Calculated properties

Calculations on the reaction SiH3CH3(g) → SiH2CH3* + H* (dissociative adsorption) at neighbouring atoms of two dimers in one row (bare Ge and bare Ge) on clean Ge(001)-(2×1) (cell cross-section 2.56 nm² parallel to the surface) with transition-state theory on RPBE//r2SCAN+rVV10 (remark: r2SCAN+rVV10 missed its lab check on barriers) yield a log10 of the rate in s⁻¹ per unoccupied site for gas-phase reactant at 1 Torr crossing the barrier at 300 °C of -5.0, a log10 of the rate in s⁻¹ per unoccupied site for gas-phase reactant at 1 Torr crossing the barrier at 400 °C of -3.9 and a log10 of the rate in s⁻¹ per unoccupied site for gas-phase reactant at 1 Torr crossing the barrier at 500 °C of -3.1.

Calculations on the reaction SiH2Cl2(g) → SiHCl2* + H* (dissociative adsorption) at the two atoms of one dimer (bare Si and bare Si) on clean Si(001)-(2×1) with one C atom in the nearest equivalent top-layer site not bonded to the reaction site (cell cross-section 2.36 nm² parallel to the surface) with transition-state theory on RPBE//r2SCAN+rVV10 (remark: r2SCAN+rVV10 missed its lab check on barriers) yield a log10 of the rate in s⁻¹ per unoccupied site for gas-phase reactant at 1 Torr crossing the barrier at 400 °C of -1.5, a log10 of the rate in s⁻¹ per unoccupied site for gas-phase reactant at 1 Torr crossing the barrier at 600 °C of -0.8, a log10 of the rate in s⁻¹ per unoccupied site for gas-phase reactant at 1 Torr crossing the barrier at 800 °C of -0.4 and a log10 of the rate in s⁻¹ per unoccupied site for gas-phase reactant at 1 Torr crossing the barrier at 1000 °C of 0.0.

With transition-state theory on ωB97M-V//r2SCAN+rVV10 with a CCSD(T) cluster correction, we obtain for the etch step (*O)3Si(OH) + COF2(g) → (*O)3SiF + COF(OH)(g) (COF2 replacing OH) on amorphous SiO2 (4.1 OH/nm²) (starting geometry around one Si atom: Si-O bonds of 1.59, 1.61, 1.64 and 1.65 Å, in a cell of 1.45 nm²) (remark: r2SCAN+rVV10 missed its lab check on barriers; one patch of a glass that a learned potential made; one site of one small amorphous model; the surface is metastable, as it has a lower form) a base-10 logarithm of the forward rate per unoccupied site in s⁻¹, from the gas at 1 Torr, 25 °C of -19.7, a base-10 logarithm of the forward rate per unoccupied site in s⁻¹, from the gas at 1 Torr, 250 °C of -11.2, a base-10 logarithm of the forward rate per unoccupied site in s⁻¹, from the gas at 1 Torr, 600 °C of -6.5, a log10 of the rate constant (s⁻¹) from the adsorbed state at 25 °C of -15.3, a log10 of the rate constant (s⁻¹) from the adsorbed state at 250 °C of -4.0 and a log10 of the rate constant (s⁻¹) from the adsorbed state at 600 °C of 2.0.

With transition-state theory on rev-vdW-DF2//r2SCAN+rVV10, we obtain for the reaction GeH4(g) + Cl* → GeH3* + HCl(g) (exchange with a surface group; the two bonds swap partners) at a surface Si atom that is rebonded to a step on Cl-covered Si(001)-2×1 with rebonded SB steps (4.73 nm² cell) (remark: not checked against measurements) a log10 of the rate in s⁻¹ per unoccupied site for gas-phase reactant at 1 Torr crossing the barrier at 400 °C of -7.5, a log10 of the rate in s⁻¹ per unoccupied site for gas-phase reactant at 1 Torr crossing the barrier at 600 °C of -4.9, a log10 of the rate in s⁻¹ per unoccupied site for gas-phase reactant at 1 Torr crossing the barrier at 800 °C of -3.3, a log10 of the rate in s⁻¹ per unoccupied site for gas-phase reactant at 1 Torr crossing the barrier at 1000 °C of -2.1 and a log10 of the rate constant in s⁻¹ from the adsorbed state at 400 °C of 0.6.